wurtzite gallium nitride (P63mc, No. 186), Ca-Cd pair (CaGa–CdGa), charge -1, spin 1/2, about Cs symmetry, nucleus: N with 3 Ga at 1.90 to 1.91 Å and 1 Cd at 2.16 Å, 3.34 Å from the atom with the most spin, mean of 2 alike; hybrid DFT (HSE06); ¹⁴N Fermi contact hyperfine constant: 2.08 MHz; ¹⁴N anisotropic hyperfine constant b (A∥ = a + 2b): 2.03 MHz; quadrupolar coupling constant C_Q for nitrogen-14: -0.70 MHz; quadrupolar asymmetry parameter η_Q: 0.25; net spin within the atom's Voronoi cell: 0.035 electrons; PAW-sphere s spin population of the atom: 0.001 electrons
rearranged form of amorphous SiO2 with F, one impact of a neutral 25 eV Kr atom, incident along the normal, on a line that passes 0.56 Å from F 1.4 Å below the top and 0.92 Å from Si 2.3 Å below the top, slab at 0 K; r2SCAN+rVV10 on r2SCAN geometries (remark: not checked against measurements; the slab is thin for this impact; one trajectory, not a mean; a learned potential made the glass); reaction energy for initial slab + free projectile → relaxed slab + outgoing species at rest: 3.92 eV
the reaction HCOOH* → COOH* + H* on Ru(0001) precovered with 1.3 chd per nm², 1.59 nm² cell, chd: 1,3-cyclohexadiene; r2SCAN+rVV10//rev-vdW-DF2 (remark: not checked against measurements; the search may have missed a lower arrangement of the layer); surface reaction energy ΔE, each adsorbate in its own cell: -0.91 eV
reaction TiCpCl3(g) + 7/2 SiH4(g) → TiSi2(s) + 3/2 SiCl2(g) + 5/2 C2H2(g) + 7 H2(g); rev-vdW-DF2 (remark: this method missed its lab check, putting depositions too far uphill); electronic energy change of the reaction, ΔE: 7.74 eV; reaction free energy ΔG(T = 200 °C, p_i = 1 bar for each gas): 3.12 eV; reaction free energy ΔG(T = 300 °C, p_i = 1 bar for each gas): 2.27 eV; reaction free energy ΔG(T = 400 °C, p_i = 1 bar for each gas): 1.40 eV